DFT (LDA) gives Sn6GeSi3 (R3m) (remark: doubtful: the k-mesh, or the interpolation on it, may be too coarse) a density of states N(E) averaged over approximately E_F ± 0.2 eV of 0.143 states/eV per atom.
r2SCAN+rVV10+SOC gives Cs2HgGeSe4 (I-42m) a calculated minimum vertical band gap of 1.983 eV.
DFT (PBEsol) gives HgZn5S4Te2 (R3, rhombohedral) a formation energy from the elements of -0.6 eV per atom.
PET-OMAD-S (machine-learned potential) gives Ga5N4As (I-4m2, tetragonal) a volume of 13 Å³ per atom.
DFT (r2SCAN) gives Ba2Zn4Al2SiGe (Amm2) (-1.5% uniaxial strain along [001]) a longest Ge–neighbour distance in the first coordination sphere of 2.693 Å and a mean ε_trans of 0.506 %.
LDA (VWN) gives Ca2HgNSb (P4/mmm, tetragonal) a density of states N(E) averaged over approximately E_F ± 0.2 eV of 0.285 states/eV per atom.
MEAM (force field) predicts that Pt2Mo-type VNi2 (+1% uniaxial strain along [001]) (remark: doubtful: it relaxed to a cell whose proportions differ from the given one's by over 8%) has an elastic strain energy of 0.930 meV atom⁻¹ and a uniaxial stress σ (positive in tension) of 2.455 GPa.
SevenNet-l3i5 (machine-learned potential) predicts that Li2SrPbBi2 (P-3m1, trigonal) has a VRH shear modulus G of 5.60 GPa, a VRH Young's modulus of 15.43 GPa, an elastic constant C11 of 34.10 GPa, an elastic constant C12 of 19.22 GPa, an elastic constant C13 of 17.11 GPa and an elastic constant C33 of 21.64 GPa.
DFT (r2SCAN) gives LiSc2TaO6 (R3, rhombohedral) (+2.25% biaxial strain in the (0001) plane) a frequency of the lowest Γ-point optical mode (negative values denote imaginary frequencies) of 155.2 cm^-1.
r2SCAN+rVV10 predicts that Fe2Co3Pt (P4mm, tetragonal) has a formation energy from the elements of -0.1 eV per atom.
MACE-MPA-0 (machine-learned potential) gives LaScInN3 (P2/m, monoclinic) (remark: without LO-TO splitting) an ω_max(Γ) of 552 cm^-1.
DFT (PBEsol) predicts that BaHgSbH (P4/nmm, tetragonal) (on the lattice of BaHgAsH) has a density of states N(E) averaged over approximately E_F ± 0.2 eV of 0.132 states/eV per atom.